Calculated properties

Crystal & Symmetry & Theory & Formation enthalpy [eV atom⁻¹] \\
\hline
tetragonal PrY₃In₄(AsO₄)₈ & I4̄2m & B3LYP & -2.0 \\